DFT results

Formula  Symmetry  Case  Functional  Remark  Result
AlN(0001) with 75% NH2 and 25% NH3 on the top-layer Al sites  -  O atom (in CO2; bonded to C; accepting an H bond from N) of reacted CO2 (turned into CH2NO2 (with NH2 from the slab, on Al)), areal coverage of 1.00 per square nanometer  r²SCAN ΔSCF on r²SCAN+rVV10 geometries  not checked against measurements; the slab has an unscreened polarization field; other products may be lower  chemical shift ΔE_b of the oxygen 1s binding energy relative to oxygen bonded to carbon in CO2 vapour -5.99 eV; initial-state component of the O 1s binding energy shift with respect to O bound to C in gaseous CO2 -3.61 eV; final-state term of ΔBE(O 1s) vs. gas-phase CO2 (reference O bonded to C) -2.38 eV
Ge(100)-(2×1), with one OH and one H on each dimer, and every OH on the same side of the row  -  O atom (in HO4Ru; bonded to Ru, and to 2 Ge of the surface) of reacted RuO4 (turned into HO4Ru (with H from the slab, on Ge)), coverage 0.78 per nm²  PBEsol ΔSCF on r²SCAN+rVV10 geometries  not checked against measurements; other products may be lower  chemical shift ΔE_b of the oxygen 1s binding energy relative to oxygen bonded to ruthenium in RuO4 vapour -3.80 eV
amorphous Ga-Zn oxide (Ga:Zn = 5:1)  -  O atom (of those within 4 Å) whose 1s level changes most at an O vacancy holding one H (charge -1; with two electrons trapped on metals)  HSE06 ΔSCF on r²SCAN geometries  not checked against measurements; a learned potential made the glass; without the cell's charged background, about 0.2 eV higher per unit of positive charge; some sites include a lasting rearrangement of the glass  ΔE_B(O 1s) relative to the O average in the defect-free film (mean of 27 sites) -0.48 eV; minimum ΔE_B(O 1s) over 27 sites, referenced to the mean for O in the defect-free film -1.65 eV; O 1s BE shift vs. the defect-free film's O mean (highest of 27 sites) 0.45 eV; O 1s XPS binding-energy shift from the element's average in the defect-free film (mean over the 4 sites 2-fold coordinated by Ga) -1.20 eV; ΔE_B(O 1s) averaged over the 4 sites with a first coordination shell of 2 Ga and 1 Zn, measured from the mean O value in the film without defects -0.69 eV; O 1s XPS binding-energy shift from the element's average in the defect-free film (mean over the 15 sites 3-fold coordinated by Ga) -0.31 eV
(001)-oriented monoclinic ZrO2 after surface hydroxylation (7.5 × 10¹⁴ OH/cm² in bridging sites)  -  O atom (in C4H10AlO; bonded to C and Al, and to Zr of the surface) of the adsorbed product of the step O-H* + AlMe2(OiPr) → O-AlMe(OiPr)* + CH4, areal coverage of 0.93 per square nanometer  HSE06 ΔSCF on r²SCAN+rVV10 geometries  not checked against measurements; the product may have lower forms  O 1s core-electron binding energy shift (ΔCEBE) from O bonded to both C and Al in an isolated (CH3)2AlOCH(CH3)2 molecule -0.72 eV
HfO2 (amorphous) contacted on both sides by Ti3AlC(001)  -  O atom (bonded to 2 Hf at 1.91 to 1.99 Å with an angle of 122°; 2.2 Å from the defect's centre; 2.3 Å into the amorphous HfO2 from the electrode's outer plane) at a Ti vacancy (in the electrode's outer plane) in a stack  LAK ΔSCF on r²SCAN geometries  atoms' shifts narrowly missed their lab check; one small model of the interface; the stack's own moments are left out; the shift's zero is unsure by a few tenths of an eV  ΔBE(O 1s) vs. the defect-free a-HfO2 average at 3–5.5 Å from the metal -0.54 eV
amorphous ZrO2 on amorphous SiO2  -  O atom (bonded to 2 Si at 1.70 to 1.73 Å and 1 Zr at 2.31 Å; 3.8 Å from the defect's centre; 0.2 Å into the amorphous ZrO2 from the interface) at an O vacancy (charge +2; 3.1 Å into the amorphous SiO2 from the interface) in a stack  r²SCAN ΔSCF on HSE06 geometries  atoms' shifts narrowly missed their lab check; one small model of the interface  O 1s core-level shift relative to the same atom in the defect-free structure 1.81 eV
bare NiSi(010), in the setting Pnma, whose b is the shortest axis  -  O atom (bonded to C, and to Si of the surface) of intact adsorbed Cr(CO)6, coverage 0.89 per nm²  r²SCAN ΔSCF on r²SCAN+rVV10 geometries  not checked against measurements; the thin slab distorts; the surface is metastable, as it has a lower form; at best metastable, as a reacted form is lower  BE(O 1s) + Φ(adsorbate-free surface) − BE(O 1s, O bonded to C in Cr(CO)6 gas) -3.88 eV; O 1s BE shift, initial-state part (adsorbate-free surface WF added, reference: O bonded to C in gas-phase Cr(CO)6) -1.36 eV; O 1s BE shift due to final-state effects, referenced to O bound to C in Cr(CO)6 vapor (WF of the adsorbate-free surface added to the BE) -2.52 eV
(001)Si/SiO2 structure (model no. 3)  -  O atom (bonded to 2 Si at 1.62 to 1.63 Å with an angle of 146°; 2.3 Å from the defect's centre; 4.5 Å into the amorphous SiO2 from the interface) at an O vacancy (charge 0; 5.6 Å into the amorphous SiO2 from the interface) in a stack  r²SCAN ΔSCF on HSE06 geometries  atoms' shifts narrowly missed their lab check; one small model of the interface  O 1s core-level shift relative to the same atom in the defect-free structure -0.08 eV
adsorbate-free Ta (110) facet  -  O atom (bonded to 3 Ta of the surface; one of 2 alike) of reacted O2 (split into 2 × O (on Ta)), areal coverage of 0.81 per square nanometer  PBEsol ΔSCF on r²SCAN+rVV10 geometries  not checked against measurements; other products may be lower  O 1s BE shift from O with 2 bonded H neighbors in H2O vapor (WF of the adsorbate-free surface added) -4.21 eV
a-In-Ga-O (cation ratio In:Ga = 1:2)  -  O atom (of a hydroxyl; neighbours Ga at 1.91 Å (which has 4 O), Ga at 2.27 Å (6 O), In at 2.59 Å (6 O); H at 0.994 Å; 0.99 Å from the defect) at an O vacancy holding two H (charge +2; as one H on metal and a hydroxyl; the missing O was bonded to 2 In and 1 Ga; nearest metals Ga at 1.9 Å, In at 2.3 Å, In at 2.4 Å, In at 3.4 Å and Ga at 3.5 Å)  LAK ΔSCF on r²SCAN geometries  a learned potential made the glass; includes a lasting rearrangement of the glass; without the cell's charged background, about 0.2 eV higher per unit of positive charge  oxygen 1s core-level binding energy minus its mean value in the film without defects 1.23 eV
a-In-Zn-O (cation ratio In:Zn = 1:2)  -  O atom (neighbours Zn at 1.95 Å (which has 4 O), Zn at 1.96 Å (4 O), In at 2.09 Å (5 O), Zn at 2.14 Å (4 O)), melt-quench model no. 7, without defects  LAK ΔSCF on r²SCAN geometries  not checked against measurements; a learned potential made the glass  oxygen 1s core-level binding energy minus its mean value in the film without defects 0.26 eV
In2O3(001) (bixbyite, Ia-3) with an amorphous Al2O3 overlayer  -  O atom (bonded to 3 Al at 1.78 to 2.06 Å; 2.2 Å from the defect's centre; 5.4 Å into the amorphous Al2O3 from the other interface) at interstitial H (charge +1; 4.2 Å into the amorphous Al2O3 from the interface) in a stack  r²SCAN ΔSCF on HSE06 geometries  atoms' shifts narrowly missed their lab check; one small model of the interface; includes a wider rearrangement of the stack; includes this model's interface dipole  core-level O 1s binding-energy shift (relative to the mean line inside the bixbyite In2O3 without the defect) 1.52 eV
adsorbate-free β-Si3N4(0001)  -  O atom (bonded to C and Ti; one of 2 alike) of intact adsorbed Ti(OiPr)4, areal coverage of 0.67 per square nanometer  r²SCAN ΔSCF on r²SCAN+rVV10 geometries  not checked against measurements; the surface is metastable, as it has a lower form  ΔE_B(O 1s) relative to O bonded to C and Ti in the free TTIP molecule 0.75 eV; initial-state part of the O 1s shift (relative to O bonded to C and Ti in gaseous Ti(OiPr)4) 1.90 eV; final-state (screening) part of the O 1s shift (relative to O bonded to C and Ti in gaseous Ti(OiPr)4) -1.15 eV
amorphous In-Ga oxide (In:Ga = 2:1)  -  O atom (neighbours Ga at 1.88 Å (which has 4 O), In at 2.10 Å (5 O), In at 2.12 Å (5 O); 3.07 Å from the defect) at an O vacancy holding one H (charge -1; as H on metal; the missing O was bonded to 2 In and 1 Ga; nearest metals Ga at 1.9 Å, In at 2.2 Å, In at 2.3 Å, In at 3.0 Å and In at 3.6 Å)  HSE06 ΔSCF on r²SCAN geometries  not checked against measurements; a learned potential made the glass; it may ionize in a larger cell; metals trap two of the electrons, and in HSE06 such forms are almost never as stable as charge +1; includes a lasting rearrangement of the glass; without the cell's charged background, about 0.2 eV higher per unit of positive charge  oxygen 1s core-level binding energy minus its mean value in the film without defects -0.01 eV
bixbyite-phase In2O3(111) after hydroxylation, with 3.4 OH/nm² in bridging positions  -  O atom (in CHO2; bonded to C, and to In of the surface; accepting an H bond from O; one of 2 alike) of reacted HCOOH (split into CHO2 (on In) and H (on O)), areal coverage of 0.56 per square nanometer  r²SCAN ΔSCF on r²SCAN+rVV10 geometries  not checked against measurements; other products may be lower  chemical shift ΔE_b of the oxygen 1s binding energy relative to oxygen bonded to carbon in HCOOH vapour -2.30 eV; initial-state component of the O 1s binding energy shift with respect to O bound to C in gaseous HCOOH -0.24 eV; final-state term of ΔBE(O 1s) vs. gas-phase HCOOH (reference O bonded to C) -2.06 eV
amorphous phase of In-Ga-Zn-O with 3:1:1 cation stoichiometry  -  O atom (neighbours Zn at 2.01 Å (which has 4 O), In at 2.12 Å (5 O), In at 2.15 Å (5 O), In at 2.18 Å (5 O)), melt-quench model no. 6, without defects  LAK ΔSCF on r²SCAN geometries  not checked against measurements; a learned potential made the glass  oxygen 1s core-level binding energy minus its mean value in the film without defects 0.32 eV
clean C54-TiSi2(001) slab  -  O atom (bonded to S, and to Ti of the surface) of intact adsorbed SO2, areal coverage of 0.64 per square nanometer  PBEsol ΔSCF on r²SCAN+rVV10 geometries  not checked against measurements; the thin slab distorts; the surface is metastable, as it has a lower form; at best metastable, as a reacted form is lower  BE(O 1s) + Φ(adsorbate-free surface) − BE(O 1s, O bonded to S in SO2 gas) -4.45 eV
rocksalt MgO  -  Cu at the Mg position (CuMg), charge -1, atom: O with 5 Mg at 2.00 to 2.08 Å and 1 Cu at 2.23 Å, 2.2 Å from the defect  PBEsol ΔSCF on r²SCAN geometries  such values missed their lab check  binding-energy shift of the O 1s photoemission peak from its position in the defect-free material -0.81 eV
glassy Ga2O3  -  O atom (neighbours Ga at 1.84 Å (which has 4 O), Ga at 1.87 Å (4 O), Ga at 1.94 Å (4 O)), melt-quench model no. 7, without defects  HSE06 ΔSCF on r²SCAN geometries  not checked against measurements; a learned potential made the glass  oxygen 1s core-level binding energy minus its mean value in the film without defects 0.82 eV
amorphous Al2O3 on amorphous InGaZn4O7  -  O atom (bonded to 2 Al at 1.73 Å and 1 Zn at 1.94 Å; bonded to the added Zn; 3.7 Å into the amorphous Al2O3 from the interface) at Zn on Al's site (charge -1; 5.2 Å into the amorphous Al2O3 from the interface) in a stack  r²SCAN ΔSCF on HSE06 geometries  atoms' shifts narrowly missed their lab check; one small model of the interface  O 1s core-level shift relative to the same atom in the defect-free structure -1.28 eV
amorphous phase of In-Ga-Zn-O with 4:1:1 cation stoichiometry  -  O atom (neighbours Zn at 2.02 Å (which has 4 O), In at 2.08 Å (5 O), In at 2.09 Å (6 O); 2.38 Å from the defect) at interstitial H (charge -1; as H on metal; nearest metals In at 1.8 Å, Zn at 2.0 Å, In at 2.6 Å, Ga at 3.0 Å and Ga at 3.2 Å)  LAK ΔSCF on r²SCAN geometries  not checked against measurements; a learned potential made the glass; usually not the lowest form at this charge; without the cell's charged background, about 0.2 eV higher per unit of positive charge  oxygen 1s core-level binding energy minus its mean value in the film without defects -0.76 eV
TiN(111)/o-Hf0.5Zr0.5O2/TiN(111) capacitor with 5.6 excess O atoms/nm²  -  O atom (bonded to 3 Ti at 2.20 to 2.27 Å and 2 Zr at 2.30 to 2.37 Å; 3.0 Å from the defect's centre; 1.4 Å outside the electrode's outer plane that the polarization points away from) at N on O's site (1.3 Å outside the electrode's outer plane that the polarization points away from) in a stack  LAK ΔSCF on r²SCAN geometries  atoms' shifts narrowly missed their lab check; one small model of the interface; the oxide has a head-to-head domain wall  O 1s core-level shift relative to the same atom in the defect-free structure -0.08 eV
bare monoclinic HfO2(-111)  -  O atom (bonded to C, and to Hf of the surface) of intact adsorbed EtCOOH, coverage 0.76 per nm²  PBEsol ΔSCF on r²SCAN+rVV10 geometries  not checked against measurements; at best metastable, as a reacted form is lower; a bond of the surface opens  gas-phase-referenced O 1s CLS (EtCOOH, O bonded to C) -1.60 eV
h-BN  P6_3/mmc, No. 194  O at the N position next to a B antisite on the N site (ON–BN), at the measured lattice, charge -1, atom: O with 3 B at 1.44 to 1.59 Å, part of the defect  HSE06 ΔSCF on r²SCAN geometries  such values missed their lab check  O 1s XPS chemical shift vs. O on the N site (q = +1) -2.59 eV
a-In-Ga-O (cation ratio In:Ga = 3:1)  -  O atom (of those within 4 Å) whose 1s level changes most at interstitial H (charge -1)  LAK ΔSCF on r²SCAN geometries  not checked against measurements; a learned potential made the glass; without the cell's charged background, about 0.2 eV higher per unit of positive charge; some sites may ionize in a larger cell; some sites aren't minima in HSE06; some sites include a lasting rearrangement of the glass; most sites probably have a lower form  O 1s XPS binding-energy shift from the element's average in the defect-free film (mean over the 8 sites 4-fold coordinated by In) -0.63 eV; ΔE_B(O 1s) averaged over the 3 sites with a first coordination shell of 1 In and 2 Ga, measured from the mean O value in the film without defects 0.20 eV
hexagonal La2O3  P-3m1, No. 164  vanadium at the La position, charge +2, atom: O with 1 V at 1.72 Å and 3 La at 2.68 to 2.95 Å, 1.7 Å from the defect  PBEsol ΔSCF on r²SCAN geometries  such values missed their lab check  oxygen 1s core-electron binding energy minus its value at the same site in the defect-free lattice 1.53 eV; O 1s core-level shift with respect to the site-averaged pristine bulk value 1.66 eV
corundum (Al2O3)  -  O monovacancy next to Ca at the Al position (VO–CaAl), charge -1, atom: O with 3 Al at 1.79 to 1.91 Å and 1 Ca at 2.10 Å, 2.1 Å from the defect  HSE06 ΔSCF on r²SCAN geometries  such values missed their lab check  binding-energy shift of the O 1s photoemission peak from its position in the defect-free material -1.11 eV
SiO2 on polar-face GaN  -  O atom (bonded to 2 Si at 1.60 to 1.64 Å with an angle of 156°; 2.4 Å from the defect's centre; 1.5 Å into the amorphous SiO2 from the interface at the N face (000-1) of GaN) at interstitial H (charge +1; 0.1 Å into the amorphous SiO2 from the interface at the N face (000-1) of GaN) in a stack  r²SCAN ΔSCF on HSE06 geometries  atoms' shifts narrowly missed their lab check; one small model of the interface  O 1s core-level shift relative to the same atom in the defect-free structure 1.31 eV
HfSiO4  I41/amd  B on Si's site next to Si on Hf's site, charge -1, atom: O with 1 B at 1.45 Å and 2 Hf at 2.11 to 2.19 Å, 1.4 Å from the defect  r²SCAN ΔSCF  such values missed their lab check  binding-energy shift of the O 1s photoemission peak from its position in the defect-free material -0.74 eV; O 1s BE shift due to initial-state effects, relative to the perfect lattice -0.66 eV; final-state term of the O 1s CLS (referenced to the defect-free bulk) -0.08 eV
adsorbate-free Mo (110) facet  -  O atom (bonded to H and C, and to Mo of the surface) of intact adsorbed 2,2,6,6-tetramethyl-3,5-heptanedione (enol), areal coverage of 0.65 per square nanometer  RPBE ΔSCF on r²SCAN+rVV10 geometries  not checked against measurements  core-level O 1s binding-energy shift (relative to O bonded to H and C in gaseous Hthd, after adding the adsorbate-free surface's work function) -0.20 eV
a-Ga-Zn-O (cation ratio Ga:Zn = 1:5)  -  O atom (neighbours Zn at 1.89 Å (which has 4 O), Ga at 1.90 Å (5 O), Zn at 1.94 Å (4 O); 3.5 Å from the defect) at an O vacancy (charge 0; the missing O was bonded to 1 Ga and 3 Zn; nearest metals Zn at 1.6 Å, Ga at 1.6 Å, Zn at 2.4 Å, Zn at 2.4 Å and Ga at 3.2 Å)  r²SCAN ΔSCF  not checked against measurements; a learned potential made the glass  oxygen 1s core-level binding energy minus its mean value in the film without defects -0.45 eV
nitrided SiO2 layer on (11-20)-oriented 4H-SiC  -  O atom (bonded to 2 Si at 1.64 Å with an angle of 123°; 5.3 Å from the defect's centre; 3.8 Å into the amorphous SiO2 from the interface) at interstitial H (charge +1; at the interface) in a stack  HSE06 ΔSCF  atoms' shifts narrowly missed their lab check; one small model of the interface  O 1s core-electron binding energy shift (ΔCEBE), zeroed at the interior average of the amorphous SiO2 film without the defect 0.48 eV